We ran r²SCAN on monoclinic PaMnNaN3 (space group #12) and found that its shortest Mn–N bond length is 1.90 angstrom, its shortest Pa–N bond length is 2.29 angstrom and its shortest Na–N bond length is 2.53 angstrom. When Na2CrSb2S6 (space group C2/m) is calculated with r²SCAN, the shortest Cr–S bond length is 2.42 angstrom, the shortest Sb–S bond length is 2.64 angstrom and the shortest Na–S bond length is 2.85 angstrom. We ran r²SCAN on Sc3RhCu (space group Cmcm) and found that its shortest Sc–Rh bond length is 2.75 angstrom and its shortest Sc–Cu bond length is 2.77 angstrom. When orthorhombic AgCuPd14 (space group #38) is calculated with r²SCAN, the shortest Pd–Cu bond length is 2.72 angstrom, the distance between nearest palladium atoms is 2.72 angstrom and the shortest Cu–Ag bond length is 2.75 angstrom. We ran r2SCAN+rVV10 on monoclinic Tl6I3ClF2 (space group #12) and found that its shortest Tl–F bond length is 2.77 angstrom, its shortest Tl–Cl bond length is 3.10 angstrom and its shortest Tl–I bond length is 3.31 angstrom. We ran r²SCAN on tetragonal SnCu2Pd9 (space group #123) and found that its shortest Pd–Cu bond length is 2.69 angstrom, its distance between nearest palladium atoms is 2.70 angstrom and its shortest Pd–Sn bond length is 2.79 angstrom. When RbCd2GaO4 (space group I-42m) is calculated with r²SCAN, the shortest Ga–O bond length is 1.85 angstrom, the shortest Cd–O bond length is 2.23 angstrom and the shortest Rb–O bond length is 2.72 angstrom. When trigonal PuScRbBr6 (space group #163) is calculated with r2SCAN+U, the shortest Sc–Br bond length is 2.70 angstrom, the shortest Pu–Br bond length is 2.97 angstrom and the shortest Rb–Br bond length is 3.44 angstrom. When tetragonal ZnFeGe4 (space group #140) is calculated with r²SCAN, the shortest Fe–Zn bond length is 2.51 angstrom and the shortest Fe–Ge bond length is 2.56 angstrom. We ran r2SCAN+rVV10 on tetragonal HgKI (space group #129) and found that its distance between nearest mercury atoms is 3.42 angstrom and its shortest K–I bond length is 3.43 angstrom. When hexagonal Ti4SbN2S (space group #187) is calculated with r²SCAN, the shortest Ti–N bond length is 2.12 angstrom, the shortest Ti–S bond length is 2.52 angstrom and the shortest Ti–Sb bond length is 2.85 angstrom. When TiCu2Al3 (space group Cmmm) is calculated with r²SCAN, the distance between nearest copper atoms is 2.57 angstrom, the shortest Cu–Al bond length is 2.60 angstrom and the shortest Ti–Al bond length is 2.70 angstrom. We ran r²SCAN on ZrNi5Al2 (space group I4/mmm) and found that its shortest Ni–Al bond length is 2.44 angstrom, its distance between nearest nickel atoms is 2.64 angstrom and its shortest Zr–Ni bond length is 2.64 angstrom. When tetragonal GaPt5Y2 (space group #107) is calculated with r²SCAN, the shortest Pt–Ga bond length is 2.53 angstrom, the distance between nearest platinum atoms is 2.81 angstrom and the shortest Y–Pt bond length is 2.90 angstrom. When monoclinic NpSrK2Br8 (space group #10) is calculated with r2SCAN+rVV10, the shortest Np–Br bond length is 2.74 angstrom, the shortest Sr–Br bond length is 2.92 angstrom and the shortest K–Br bond length is 3.12 angstrom. When orthorhombic AuPt5Mg2 (space group #55) is calculated with r²SCAN, the shortest Mg–Pt bond length is 2.75 angstrom, the distance between nearest platinum atoms is 2.78 angstrom and the shortest Pt–Au bond length is 2.79 angstrom. When cubic Al2Sc6C (space group #225) is calculated with r²SCAN, the shortest Sc–C bond length is 2.20 angstrom and the shortest Sc–Al bond length is 3.17 angstrom. We ran r²SCAN on NbFe2Pt3 (space group P4/mmm) and found that its shortest Fe–Pt bond length is 2.68 angstrom and its distance between nearest niobium atoms is 2.77 angstrom. We ran r²SCAN on metanatrolite (Al2Na2Si3O10) (space group #5) and found that its shortest Si–O bond length is 1.60 angstrom, its shortest Al–O bond length is 1.73 angstrom and its shortest Na–O bond length is 2.37 angstrom. We ran r²SCAN on monoclinic CoGeSe (space group #4) and found that its shortest Co–Se bond length is 2.28 angstrom and its shortest Co–Ge bond length is 2.32 angstrom. We ran r²SCAN on rhombohedral Rh3MgTl2F12 (space group #166) and found that its shortest Mg–F bond length is 1.97 angstrom, its shortest Rh–F bond length is 1.98 angstrom and its shortest Tl–F bond length is 2.88 angstrom. We ran r2SCAN+rVV10 on monoclinic PuSr2KBr8 (space group #10) and found that its shortest Pu–Br bond length is 2.86 angstrom, its shortest Sr–Br bond length is 2.98 angstrom and its shortest K–Br bond length is 3.11 angstrom. When orthorhombic CdSbS2Cl (space group #62) is calculated with r²SCAN, the shortest Sb–S bond length is 2.47 angstrom, the shortest Cd–Cl bond length is 2.60 angstrom and the shortest Cd–S bond length is 2.63 angstrom. When monoclinic UInNa2Cl8 (space group #10) is calculated with r2SCAN+U, the shortest In–Cl bond length is 2.47 angstrom, the shortest U–Cl bond length is 2.71 angstrom and the shortest Na–Cl bond length is 2.74 angstrom. We ran r2SCAN+rVV10 on trigonal C8H5F3N2 (space group #145) and found that its shortest H–N bond length is 1.03 angstrom, its shortest C–H bond length is 1.08 angstrom, its shortest C–N bond length is 1.33 angstrom, its shortest C–F bond length is 1.34 angstrom and its distance between nearest carbon atoms is 1.38 angstrom. We ran r²SCAN on orthorhombic EuB5O7F3 (space group #36) and found that its shortest B–O bond length is 1.36 angstrom, its shortest B–F bond length is 1.42 angstrom and its shortest Eu–F bond length is 2.45 angstrom. We ran r2SCAN+U+rVV10 on monoclinic MoCu5Cl12 (space group #12) and found that its shortest Cu–Cl bond length is 2.30 angstrom and its shortest Mo–Cl bond length is 2.45 angstrom. We ran r2SCAN+U on tetragonal Mn4Nd8Ba5O21 (space group #87) and found that its shortest Mn–O bond length is 2.05 angstrom, its shortest Nd–O bond length is 2.37 angstrom and its shortest Ba–O bond length is 2.65 angstrom. When monoclinic Rh6TiZr5 (space group #12) is calculated with r²SCAN, the shortest Ti–Rh bond length is 2.64 angstrom and the shortest Zr–Rh bond length is 2.68 angstrom. We ran r²SCAN on orthorhombic RuMgSi2 (space group #63) and found that its shortest Ru–Si bond length is 2.47 angstrom and its shortest Mg–Ru bond length is 2.60 angstrom. When orthorhombic AgCu2Pd (space group #65) is calculated with r²SCAN, the shortest Cu–Ag bond length is 2.64 angstrom and the shortest Pd–Cu bond length is 2.64 angstrom. When HoMoO4Cl (space group C2/m) is calculated with r²SCAN, the shortest Mo–O bond length is 1.74 angstrom, the shortest Ho–O bond length is 2.27 angstrom and the shortest Ho–Cl bond length is 2.69 angstrom.